| Crystal | Space group | System | Method | Remark | E_f [eV] |
|---|---|---|---|---|---|
| Bi1 Cl1 Mn1 S2 | Pnma | neutral S on the Bi site, 40-atom simulation cell, with respect to the elemental phases | r²SCAN+rVV10 | not the ground state; doubtful: it includes the strain energy of another functional's geometry | 3.14 |
| Ti-Ir compound Ti6Ir5 | Cmmm | neutral interstitial Ir, iridium-rich, 33 atoms/cell | optB88-vdW | doubtful: it includes the strain energy of another functional's geometry | -1.59 |
| Cd2Hg3S3Se2 | Imm2 | neutral Li interstitial, 30-atom cell, from the pure elements | GGA-PBEsol | - | -0.80 |
| Ba-Au-Ga compound Ba3AuGa | Fmmm | neutral Ga vacancy, 30-atom simulation cell, with respect to the elemental phases | r²SCAN | - | 1.86 |
| strontium nitride (SrN6) | Fddd | neutral O interstitial, nitrogen-rich, 56 atoms/cell | r²SCAN | - | 0.90 |
| sodium silver indium telluride (NaAgIn2Te4) | I-4 | neutral Na vacancy, 32-atom simulation cell, with respect to the elemental phases | SevenNet-l3i5 (machine-learned potential) | - | 1.57 |
| Sc-Ir-Sn compound Sc3Ir2Sn | P4/mmm | neutral Sn on the Ir site, 24-atom simulation cell, with respect to the elemental phases | HSE | doubtful: it includes the strain energy of another functional's geometry | 1.97 |
| Y3AgIn3Ge2 | P31m | neutral Ag interstitial, 27-atom cell, from the pure elements | r²SCAN | - | 2.85 |
| MgAg3ZnGa | P21/m | neutral Ag-on-Zn antisite, 36-atom cell, from the pure elements | MACE-MPA-0 (machine-learned potential) | - | 0.03 |
| chromium cobalt boride (CrCoB) | Fmmm | neutral B vacancy, 36-atom simulation cell, with respect to the elemental phases | GGA-PBEsol | - | 1.86 |
| rubidium gold oxide (Rb7Au5O2) | Immm | neutral Au vacancy (10-fold site), 28-atom simulation cell, with respect to the elemental phases | HSE | doubtful: it includes the strain energy of another functional's geometry | 1.62 |
| As1 Rh2 Si1 Sr1 | I4mm | neutral Si vacancy, 25-atom simulation cell, with respect to the elemental phases | r²SCAN | - | 2.20 |